* gaseous CrOCl3, name: trichlorooxochromium: binary-encounter-Bethe (BEB) theory on G0W0 levels//ωB97X-D3(BJ) (remark: not checked against measurements) rate coefficient for ionization by electron impact (Maxwell–Boltzmann distribution, k_BT_e = 2 eV) 2e-16 m³/s, rate coefficient for ionization by electron impact (Maxwell–Boltzmann distribution, k_BT_e = 3 eV) 2.1e-15 m³/s, rate coefficient for ionization by electron impact (Maxwell–Boltzmann distribution, k_BT_e = 5 eV) 1.6e-14 m³/s, rate coefficient for ionization by electron impact (Maxwell–Boltzmann distribution, k_BT_e = 10 eV) 9.4e-14 m³/s
* gaseous VEtCl3, name: trichloro(ethyl)vanadium: binary-encounter-Bethe (BEB) theory on Hartree-Fock orbitals with an ωB97M-V threshold (remark: not checked against measurements; its ionization threshold is unsure) rate coefficient for ionization by electron impact (Maxwell–Boltzmann distribution, k_BT_e = 2 eV) 2.7e-16 m³/s, rate coefficient for ionization by electron impact (Maxwell–Boltzmann distribution, k_BT_e = 3 eV) 2.6e-15 m³/s, rate coefficient for ionization by electron impact (Maxwell–Boltzmann distribution, k_BT_e = 5 eV) 1.9e-14 m³/s
* gaseous CoEt(CO)4, name: tetracarbonyl(ethyl)cobalt: binary-encounter-Bethe (BEB) theory on Hartree-Fock orbitals with an ωB97M-V threshold (remark: not checked against measurements; its ionization threshold is unsure) rate coefficient for ionization by electron impact (Maxwell–Boltzmann distribution, k_BT_e = 2 eV) 3.4e-16 m³/s, rate coefficient for ionization by electron impact (Maxwell–Boltzmann distribution, k_BT_e = 3 eV) 2.5e-15 m³/s, rate coefficient for ionization by electron impact (Maxwell–Boltzmann distribution, k_BT_e = 5 eV) 1.6e-14 m³/s, rate coefficient for ionization by electron impact (Maxwell–Boltzmann distribution, k_BT_e = 10 eV) 9.5e-14 m³/s
* gaseous BMe2(OPh), name: dimethyl(phenoxy)borane: binary-encounter-Bethe (BEB) theory on Hartree-Fock orbitals with an ωB97M-V threshold (remark: not checked against measurements) rate coefficient for ionization by electron impact (Maxwell–Boltzmann distribution, k_BT_e = 2 eV) 5.5e-16 m³/s, rate coefficient for ionization by electron impact (Maxwell–Boltzmann distribution, k_BT_e = 3 eV) 4.1e-15 m³/s, rate coefficient for ionization by electron impact (Maxwell–Boltzmann distribution, k_BT_e = 5 eV) 2.6e-14 m³/s, rate coefficient for ionization by electron impact (Maxwell–Boltzmann distribution, k_BT_e = 10 eV) 1.4e-13 m³/s
* gaseous MoCl3(PMe3)2, name: trichlorobis(trimethylphosphine)molybdenum: binary-encounter-Bethe (BEB) theory on G0W0 levels//ωB97X-D3(BJ) (remark: not checked against measurements) rate coefficient for ionization by electron impact (Maxwell–Boltzmann distribution, k_BT_e = 2 eV) 2e-15 m³/s, rate coefficient for ionization by electron impact (Maxwell–Boltzmann distribution, k_BT_e = 3 eV) 1.3e-14 m³/s, rate coefficient for ionization by electron impact (Maxwell–Boltzmann distribution, k_BT_e = 5 eV) 7.5e-14 m³/s, rate coefficient for ionization by electron impact (Maxwell–Boltzmann distribution, k_BT_e = 10 eV) 3.5e-13 m³/s
* gaseous Ru(CO)4(NMe3), name: tetracarbonyl(trimethylamine)ruthenium: binary-encounter-Bethe (BEB) theory on G0W0 levels//ωB97X-D3(BJ) (remark: not checked against measurements) rate coefficient for ionization by electron impact (Maxwell–Boltzmann distribution, k_BT_e = 2 eV) 1.2e-15 m³/s, rate coefficient for ionization by electron impact (Maxwell–Boltzmann distribution, k_BT_e = 3 eV) 7.1e-15 m³/s, rate coefficient for ionization by electron impact (Maxwell–Boltzmann distribution, k_BT_e = 5 eV) 3.9e-14 m³/s, rate coefficient for ionization by electron impact (Maxwell–Boltzmann distribution, k_BT_e = 10 eV) 2e-13 m³/s
* gaseous MgI2, name: magnesium diiodide: binary-encounter-Bethe (BEB) theory on G0W0 levels//ωB97X-D3(BJ) (remark: not checked against measurements) rate coefficient for ionization by electron impact (Maxwell–Boltzmann distribution, k_BT_e = 2 eV) 8.1e-16 m³/s, rate coefficient for ionization by electron impact (Maxwell–Boltzmann distribution, k_BT_e = 3 eV) 5.9e-15 m³/s, rate coefficient for ionization by electron impact (Maxwell–Boltzmann distribution, k_BT_e = 5 eV) 3.2e-14 m³/s, rate coefficient for ionization by electron impact (Maxwell–Boltzmann distribution, k_BT_e = 10 eV) 1.3e-13 m³/s
* gaseous CuHCl, name: chlorohydridocopper: binary-encounter-Bethe (BEB) theory on Hartree-Fock orbitals with an ωB97M-V threshold (remark: not checked against measurements) rate coefficient for ionization by electron impact (Maxwell–Boltzmann distribution, k_BT_e = 2 eV) 1.9e-16 m³/s, rate coefficient for ionization by electron impact (Maxwell–Boltzmann distribution, k_BT_e = 3 eV) 1.6e-15 m³/s
* gaseous In(NEtMe)3, name: tris(ethylmethylamido)indium: binary-encounter-Bethe (BEB) theory on G0W0 levels//ωB97X-D3(BJ) (remark: not checked against measurements) rate coefficient for ionization by electron impact (Maxwell–Boltzmann distribution, k_BT_e = 2 eV) 1.7e-15 m³/s, rate coefficient for ionization by electron impact (Maxwell–Boltzmann distribution, k_BT_e = 3 eV) 1e-14 m³/s, rate coefficient for ionization by electron impact (Maxwell–Boltzmann distribution, k_BT_e = 5 eV) 5.9e-14 m³/s, rate coefficient for ionization by electron impact (Maxwell–Boltzmann distribution, k_BT_e = 10 eV) 2.9e-13 m³/s
* gaseous InMe2(StBu), name: (tert-butanethiolato)dimethylindium: binary-encounter-Bethe (BEB) theory on G0W0 levels//ωB97X-D3(BJ) (remark: not checked against measurements) rate coefficient for ionization by electron impact (Maxwell–Boltzmann distribution, k_BT_e = 2 eV) 1e-15 m³/s, rate coefficient for ionization by electron impact (Maxwell–Boltzmann distribution, k_BT_e = 3 eV) 7.1e-15 m³/s, rate coefficient for ionization by electron impact (Maxwell–Boltzmann distribution, k_BT_e = 5 eV) 4.2e-14 m³/s, rate coefficient for ionization by electron impact (Maxwell–Boltzmann distribution, k_BT_e = 10 eV) 2e-13 m³/s
* gaseous SiHFClI, name: chlorofluoroiodosilane: binary-encounter-Bethe (BEB) theory on G0W0 levels//ωB97X-D3(BJ) (remark: not checked against measurements) rate coefficient for ionization by electron impact (Maxwell–Boltzmann distribution, k_BT_e = 2 eV) 3.1e-16 m³/s, rate coefficient for ionization by electron impact (Maxwell–Boltzmann distribution, k_BT_e = 3 eV) 2.7e-15 m³/s, rate coefficient for ionization by electron impact (Maxwell–Boltzmann distribution, k_BT_e = 5 eV) 1.8e-14 m³/s, rate coefficient for ionization by electron impact (Maxwell–Boltzmann distribution, k_BT_e = 10 eV) 9.1e-14 m³/s
* gaseous HfCl4(thf), name: tetrachloro(tetrahydrofuran)hafnium: binary-encounter-Bethe (BEB) theory on G0W0 levels//ωB97X-D3(BJ) (remark: not checked against measurements) rate coefficient for ionization by electron impact (Maxwell–Boltzmann distribution, k_BT_e = 2 eV) 5.2e-16 m³/s, rate coefficient for ionization by electron impact (Maxwell–Boltzmann distribution, k_BT_e = 3 eV) 5.1e-15 m³/s, rate coefficient for ionization by electron impact (Maxwell–Boltzmann distribution, k_BT_e = 5 eV) 3.7e-14 m³/s, rate coefficient for ionization by electron impact (Maxwell–Boltzmann distribution, k_BT_e = 10 eV) 2e-13 m³/s
* gaseous Rh(MeCp)(CO), name: carbonyl(methylcyclopentadienyl)rhodium: binary-encounter-Bethe (BEB) theory on G0W0 levels//ωB97X-D3(BJ) (remark: not checked against measurements; a ground state's spin is unsure) rate coefficient for ionization by electron impact (Maxwell–Boltzmann distribution, k_BT_e = 2 eV) 1.7e-15 m³/s, rate coefficient for ionization by electron impact (Maxwell–Boltzmann distribution, k_BT_e = 3 eV) 9.1e-15 m³/s, rate coefficient for ionization by electron impact (Maxwell–Boltzmann distribution, k_BT_e = 5 eV) 4.5e-14 m³/s, rate coefficient for ionization by electron impact (Maxwell–Boltzmann distribution, k_BT_e = 10 eV) 1.9e-13 m³/s
* gaseous Ru(MeCp)(dmpd), name: (2,4-dimethylpentadienyl)(methylcyclopentadienyl)ruthenium: binary-encounter-Bethe (BEB) theory on G0W0 levels//ωB97X-D3(BJ) (remark: not checked against measurements) rate coefficient for ionization by electron impact (Maxwell–Boltzmann distribution, k_BT_e = 2 eV) 2.6e-15 m³/s, rate coefficient for ionization by electron impact (Maxwell–Boltzmann distribution, k_BT_e = 3 eV) 1.5e-14 m³/s, rate coefficient for ionization by electron impact (Maxwell–Boltzmann distribution, k_BT_e = 5 eV) 7.4e-14 m³/s, rate coefficient for ionization by electron impact (Maxwell–Boltzmann distribution, k_BT_e = 10 eV) 3.3e-13 m³/s
* gaseous Te(CF3)2, name: bis(trifluoromethyl)tellurium: binary-encounter-Bethe (BEB) theory on G0W0 levels//ωB97X-D3(BJ) (remark: not checked against measurements) rate coefficient for ionization by electron impact (Maxwell–Boltzmann distribution, k_BT_e = 2 eV) 2.6e-16 m³/s, rate coefficient for ionization by electron impact (Maxwell–Boltzmann distribution, k_BT_e = 3 eV) 2e-15 m³/s, rate coefficient for ionization by electron impact (Maxwell–Boltzmann distribution, k_BT_e = 5 eV) 1.3e-14 m³/s, rate coefficient for ionization by electron impact (Maxwell–Boltzmann distribution, k_BT_e = 10 eV) 7.6e-14 m³/s
* gaseous Y(OMe), name: methoxoyttrium: binary-encounter-Bethe (BEB) theory on G0W0 levels//ωB97X-D3(BJ) (remark: not checked against measurements) rate coefficient for ionization by electron impact (Maxwell–Boltzmann distribution, k_BT_e = 2 eV) 3.9e-15 m³/s, rate coefficient for ionization by electron impact (Maxwell–Boltzmann distribution, k_BT_e = 3 eV) 1.4e-14 m³/s, rate coefficient for ionization by electron impact (Maxwell–Boltzmann distribution, k_BT_e = 5 eV) 4.5e-14 m³/s, rate coefficient for ionization by electron impact (Maxwell–Boltzmann distribution, k_BT_e = 10 eV) 1.3e-13 m³/s
* gaseous BCl2(NHtBu), name: (tert-butylamino)dichloroborane: binary-encounter-Bethe (BEB) theory on G0W0 levels//ωB97X-D3(BJ) (remark: not checked against measurements) rate coefficient for ionization by electron impact (Maxwell–Boltzmann distribution, k_BT_e = 2 eV) 3.5e-16 m³/s, rate coefficient for ionization by electron impact (Maxwell–Boltzmann distribution, k_BT_e = 3 eV) 3.5e-15 m³/s, rate coefficient for ionization by electron impact (Maxwell–Boltzmann distribution, k_BT_e = 5 eV) 2.6e-14 m³/s, rate coefficient for ionization by electron impact (Maxwell–Boltzmann distribution, k_BT_e = 10 eV) 1.5e-13 m³/s
* gaseous HfEt, name: ethylhafnium: binary-encounter-Bethe (BEB) theory on G0W0 levels//ωB97X-D3(BJ) (remark: not checked against measurements) rate coefficient for ionization by electron impact (Maxwell–Boltzmann distribution, k_BT_e = 2 eV) 2.9e-15 m³/s, rate coefficient for ionization by electron impact (Maxwell–Boltzmann distribution, k_BT_e = 3 eV) 1.2e-14 m³/s, rate coefficient for ionization by electron impact (Maxwell–Boltzmann distribution, k_BT_e = 5 eV) 4.4e-14 m³/s, rate coefficient for ionization by electron impact (Maxwell–Boltzmann distribution, k_BT_e = 10 eV) 1.4e-13 m³/s
* gaseous CoF(NH2), name: amidofluorocobalt: binary-encounter-Bethe (BEB) theory on G0W0 levels//ωB97X-D3(BJ) (remark: not checked against measurements) rate coefficient for ionization by electron impact (Maxwell–Boltzmann distribution, k_BT_e = 2 eV) 1.5e-16 m³/s, rate coefficient for ionization by electron impact (Maxwell–Boltzmann distribution, k_BT_e = 3 eV) 1.2e-15 m³/s, rate coefficient for ionization by electron impact (Maxwell–Boltzmann distribution, k_BT_e = 5 eV) 8.4e-15 m³/s, rate coefficient for ionization by electron impact (Maxwell–Boltzmann distribution, k_BT_e = 10 eV) 4.6e-14 m³/s
* gaseous RuF2(CO)4, name: tetracarbonyldifluororuthenium: binary-encounter-Bethe (BEB) theory on G0W0 levels//ωB97X-D3(BJ) (remark: not checked against measurements) rate coefficient for ionization by electron impact (Maxwell–Boltzmann distribution, k_BT_e = 2 eV) 2.3e-16 m³/s, rate coefficient for ionization by electron impact (Maxwell–Boltzmann distribution, k_BT_e = 3 eV) 2.2e-15 m³/s, rate coefficient for ionization by electron impact (Maxwell–Boltzmann distribution, k_BT_e = 5 eV) 1.7e-14 m³/s, rate coefficient for ionization by electron impact (Maxwell–Boltzmann distribution, k_BT_e = 10 eV) 1e-13 m³/s
* gaseous MoH3, name: molybdenum trihydride: binary-encounter-Bethe (BEB) theory on G0W0 levels//ωB97X-D3(BJ) (remark: not checked against measurements) rate coefficient for ionization by electron impact (Maxwell–Boltzmann distribution, k_BT_e = 2 eV) 4.1e-16 m³/s, rate coefficient for ionization by electron impact (Maxwell–Boltzmann distribution, k_BT_e = 3 eV) 2.9e-15 m³/s, rate coefficient for ionization by electron impact (Maxwell–Boltzmann distribution, k_BT_e = 5 eV) 1.6e-14 m³/s, rate coefficient for ionization by electron impact (Maxwell–Boltzmann distribution, k_BT_e = 10 eV) 6.9e-14 m³/s
* gaseous BCl2(NMe3), name: dichloro(trimethylamine)boron: binary-encounter-Bethe (BEB) theory on G0W0 levels//ωB97X-D3(BJ) (remark: not checked against measurements) rate coefficient for ionization by electron impact (Maxwell–Boltzmann distribution, k_BT_e = 2 eV) 1e-15 m³/s, rate coefficient for ionization by electron impact (Maxwell–Boltzmann distribution, k_BT_e = 3 eV) 5.9e-15 m³/s, rate coefficient for ionization by electron impact (Maxwell–Boltzmann distribution, k_BT_e = 5 eV) 3.2e-14 m³/s, rate coefficient for ionization by electron impact (Maxwell–Boltzmann distribution, k_BT_e = 10 eV) 1.5e-13 m³/s
* gaseous InBr3(C2H4), name: tribromo(ethylene)indium: binary-encounter-Bethe (BEB) theory on G0W0 levels//ωB97X-D3(BJ) (remark: not checked against measurements) rate coefficient for ionization by electron impact (Maxwell–Boltzmann distribution, k_BT_e = 2 eV) 6.9e-16 m³/s, rate coefficient for ionization by electron impact (Maxwell–Boltzmann distribution, k_BT_e = 3 eV) 5.7e-15 m³/s, rate coefficient for ionization by electron impact (Maxwell–Boltzmann distribution, k_BT_e = 5 eV) 3.6e-14 m³/s, rate coefficient for ionization by electron impact (Maxwell–Boltzmann distribution, k_BT_e = 10 eV) 1.7e-13 m³/s
* gaseous YCl2(OSiMe3), name: dichloro(trimethylsiloxo)yttrium: binary-encounter-Bethe (BEB) theory on Hartree-Fock orbitals with an ωB97M-V threshold (remark: not checked against measurements) rate coefficient for ionization by electron impact (Maxwell–Boltzmann distribution, k_BT_e = 2 eV) 4.2e-16 m³/s, rate coefficient for ionization by electron impact (Maxwell–Boltzmann distribution, k_BT_e = 3 eV) 3.9e-15 m³/s, rate coefficient for ionization by electron impact (Maxwell–Boltzmann distribution, k_BT_e = 5 eV) 2.9e-14 m³/s, rate coefficient for ionization by electron impact (Maxwell–Boltzmann distribution, k_BT_e = 10 eV) 1.6e-13 m³/s